First-principles data

Formula & Space group & Case & Functional & Remark & Result \\
\hline
Ba2Ir2OS3 & Pm, no. 6 & - & r2SCAN & - & volume per atom 23.4 Å^3/atom \\
hexagonal GeSb4Te7 & P-3m1, no. 164 & substitutional Pt impurity at the Sb site (site 1 of 2), 1 in every 16 substituted & r²SCAN+rVV10 & - & lattice constant a 4.252 angstrom; unit-cell edge length c 23.93 angstrom; mean distance between the dopant and its 6 nearest neighbours 2.786 angstrom; change in average atomic volume -1.684 % \\
O3Rb (010) surface & P21/c, no. 14 & thickness t = 11.3 Å & PBEsol & - & surface energy σ 0.10 J/m2 \\
AuPd5 (100) surface & C2/m, no. 12 & thickness t = 9.0 Å & MACE-MPA-0 (machine-learned potential) & - & surface energy σ 1.25 J/m2 \\
Nb6Mo5Cu & Immm & (001) surface, 13.5 Å film & r2SCAN & - & surface energy σ 2.82 J/m2 \\
B4Nb3 & C2/m, no. 12 & substitutional In impurity at the Nb site (7-fold site), 1 in every 15 substituted & r2SCAN & - & lattice constant a 4.569 angstrom; unit-cell parameter b 14.18 angstrom; unit-cell edge length c 3.130 angstrom; mean distance between the dopant and its 7 nearest neighbours 2.521 angstrom; change in average atomic volume 0.862 % \\
LaRhSn5 & P4/mmm, no. 123 & substitutional In impurity at the Sn site (11-fold site), 1 in every 20 substituted & r2SCAN & doubtful: the cells may differ in a second way, such as a distortion that only some of them made, so their differences needn't come from the stated change & substitution energy -0.47 eV \\
AuCu2Mg & P4/mmm, no. 123 & neutral Mg-on-Au antisite defect, 32-atom cell, chemical potentials of the pure elements & PBEsol & - & formation enthalpy 0.88 eV \\